Computed values

compound, symmetry, system, method, remark, mean electron effective mass [m_e]
C4H9N7, "P21/m, monoclinic", under 4 GPa, HSE06+D3(BJ), doubtful, 2.73
double perovskite NbCoSr2O6, "Fm-3m, cubic", -, vdW-DF3-opt2, doubtful, 0.51
strontium hafnate, "Cmcm, orthorhombic", "uniaxially strained by +2% along [100], zero transverse strain", r²SCAN, -, 0.55
Zn4Pb4Se7Te, "P3m1, trigonal", -, BLYP, -, 1.20
chlorotrifluorosilane, "Cmc21, orthorhombic", under 3 GPa, MS0, -, 0.55
ordered inverse spinel zinc orthotitanate, -, "(001)-plane biaxial strain: +1.5%, cell clamped out of plane", r²SCAN, -, 1.65
InAl5P2As4, P3m1, at 1.5 GPa, MS1, -, 0.35
Pb3GeSe4, "C2/m, monoclinic", -, r2SCAN+rVV10, doubtful: the gap is so narrow that the bands may be inverted, 0.15
In3YLa2Te6, "C2/m, monoclinic", -, SCAN, doubtful, 0.64
boron monoselenide, "R-3m, rhombohedral", under 3 GPa, TASK, -, 0.34
C2H4N4, "P21/c, monoclinic", under 0.5 GPa, HSEsol, -, 1.06
B7NP6, I-4m2, -, r²SCAN, -, 0.34
As2SSe2, "C2/m, monoclinic", under 0.5 GPa, MN12-SX, -, 0.19
SiCl3, R-3, -1.6% biaxial strain in the (0001) plane, optB88-vdW, doubtful, 1.37
Zr2HfSiC4, "P3m1, trigonal", under 5 GPa, TASK, -, 0.53
CdAg2SiSe2Te2, "C2, monoclinic", -, GGA-PBEsol, -, 0.06
FrRb2Ag3Sb2, R-3m, -, GGA-PBEsol, -, 0.27
GeAsS3, "C2/m, monoclinic", keeping the SiAsS3 lattice, r2SCAN+rVV10, -, 0.51
NaK2GeOF5, "I4mm, tetragonal", -, r²SCAN, -, 0.59
InMgCl5, "Immm, orthorhombic", -, MS2, -, 0.43
Ca3OTe2, P-3m1, -, GGA-PBEsol, -, 0.38
BiSrCs, "P4/nmm, tetragonal", under 1 GPa, DFT-LDA, -, 0.17
Sc2S2Se, "Immm, orthorhombic", -, SCAN+rVV10, -, 0.47
Sc2GeS4, "Fd-3m, cubic", -, mBJ, -, 0.78